DFT results

At the DFT (PBEsol) level, Zn4HgSeTe4 (P1) (+0.8% biaxial strain in the (001) plane) shows an average electron effective mass of 0.06 m_e.
At the rev-vdW-DF2 level, cinnabar-type HgSe (P3221) shows an average electron effective mass of 1.21 m_e. Measurements on HgSe (F-43m) find an electron mass of 0.03 m_e (density-of-states).
At the r2SCAN+D3(BJ) level, C₂₈H₂₄N₂O₄S₄ (P1̄) (at 0.5 GPa) shows an average electron effective mass of 2.00 m_e.
According to DFT (r2SCAN), AgNCO (R3m) has an average electron effective mass of 0.66 m_e.
At the WC level, Rb2SrSn2S4 (C2/m) shows an average electron effective mass of 0.41 m_e.
At the vdW-DF3-opt2 level, Na3NbO8 (I-42m) shows an average electron effective mass of 2.04 m_e.
According to PBEsol+D3(BJ), SbCl5 (P63/mmc) (at 1 GPa) has an average electron effective mass of 0.43 m_e.
At the TASK level, CaMg₂As₂O₈ (R3̄) shows an average electron effective mass of 0.53 m_e.